DFT results

With DFT (r2SCAN), we obtain for Pt2Rh8Cr [C2/m, no. 12] a DOS(E_F) of 1.09 per eV per atom.
Calculations on NpBiCeN2 [I4mm, no. 107] with DFT (r2SCAN) yield a n(Ce 5d) per atom summed over filled states of 1.7, a Ce 5d-band center vs. E_F (occupied states) of -3.30 eV, a n(Ce 4f) per atom summed over filled states of 1.0, a Ce 4f-band center vs. E_F (occupied states) of -1.45 eV, a n(Bi 6s) per atom summed over filled states of 1.7 and a Bi 6s-band center vs. E_F (occupied states) of -10.42 eV.
Calculations on AgCl2 [C2/m] with hybrid DFT (HSE06) yield a calculated E_gap of 1.44 eV.
With DFT (r2SCAN), we obtain for SnGa12In3 [P4/mmm, no. 123] a perceptual lightness L* of 96, an a* value of 0.00, a yellowness (b*) of 0.00 and a chroma C* of 0.00.
With r2SCAN+rVV10, we obtain for C32H32N2O4Zn [C2, no. 5] an electron effective mass of 6.10 m0.
With DFT (r2SCAN), we obtain for Li4SBr2 [P4122, no. 91] a density-of-states mass of conduction electrons of 0.42 m0, a N_c at 300 K of 6.8e+18 cm⁻³, an energy separation to the next conduction band of 1.42 eV, an effective mass of holes of 4.6 m0, a hole DOS effective mass of 4.0 m0 and an effective density of states in the valence band at 300 K of 2e+20 cm⁻³.
With DFT (r2SCAN), we obtain for Zn3AgPd4La2 [P-4m2, no. 115] a n(Ag 4d) per atom summed over filled states of 9.8, an Ag 4d-band center vs. E_F (occupied states) of -4.98 eV, a n(Zn 3d) per atom summed over filled states of 10 and a Zn 3d-band center vs. E_F (occupied states) of -7.33 eV.
Calculations on Au2Cu3 [C2/m, no. 12] with DFT (r2SCAN) yield an interband contribution to ε_2 at 3 eV of 7.4 and an interband contribution to ε_2 at 5 eV of 5.1.
Calculations on KPuO3 [Pm-3m] with r2SCAN+U yield a formation energy per atom of -2.77 eV atom⁻¹.
Calculations on C7H9Br4NTi [Aea2] with r2SCAN+rVV10 shifted to the HSE06 gap yield a static refractive index n(0) of 1.90, an optical permittivity ε_opt of 3.63, a refractive index n (λ = 589 nm) of 2.00, a long-wavelength refractive-index anisotropy of 0.022, a birefringence at 589 nm of 0.045 and a ν_d of 11.
Calculations on Bi2InAu4Sb [I4/mmm, no. 139] with r2SCAN+rVV10 yield a perceptual lightness L* of 93, an a* value of 2, a yellowness (b*) of 0.00 and a chroma C* of 2.
Calculations on ScLa4Te5 [R-3m, no. 166] with r2SCAN+rVV10 yield a perceptual lightness L* of 50, an a* value of 9, a yellowness (b*) of 10 and a chroma C* of 13.